Computed values

La2GaAlO6 [C2/m] by DFT (r2SCAN) → formation energy per atom -3.29 eV atom⁻¹
orthorhombic BaSi₃O₇(100) slab [Ama2, no. 40] by DFT (r2SCAN) (remark: may be polar) → surface energy σ 1.64 J/m^2
hexagonal Ta₂WS₆ [P6₃/mcm, no. 193] by DFT (PBEsol) → formation energy per atom -1.04 eV atom⁻¹
trigonal NaNbMo₂S₆ [P3̄, no. 147] by r2SCAN+rVV10 → modulus of rigidity 37 GPa, elastic modulus 93 GPa
alpha-Zr(101̄1) slab [P6₃/mmc, no. 194] by DFT (r2SCAN) → work function Φ 3.80 eV; vs observed: Zr (hcp, P63/mmc): work function = 4.1 eV (298.15 K)
Y2Co14B [P42/mnm] by DFT (r2SCAN) → maximum on-site magnetic moment 1.99 μB, magnetic polarization J 1.19 T, absolute value of the spin polarization at EF 58 %, energy change from FM to the most stable non-FM ordering 35 meV per magnetic atom; vs observed: ordered moment = 1.17 μB (for Co, site 16k1, neutron diffraction), saturation magnetisation = 1 T (293 K)
trirutile MnSb₂O₆ by DFT (r2SCAN) → modulus of rigidity 89 GPa, elastic modulus 232 GPa
cubic Hf₂Ti₆N₇ [Fm3̄m, no. 225] by DFT (r2SCAN) → average volume per atom 10.8 Å^3/atom
rhombohedral KTi₁₀O₂N₉ [R3̄m, no. 166] by DFT (r2SCAN) → average volume per atom 9.9 Å^3/atom
Ni12In2AlTe2 [I4mm] by DFT (PBEsol) (remark: the magnetic order is undecided) → magnetization M 0.07 Bohr magnetons per atom
Mg4Hf3N7 [R3] by DFT (r2SCAN) → magnetization M 0.00 Bohr magnetons per atom
hexagonal Ba₆Sc₂Al₃IrO₁₅ [P6̄m2, no. 187] by hybrid DFT (HSE06) → computed lowest direct bandgap 2.55 eV, computed Eg^SOC 1.84 eV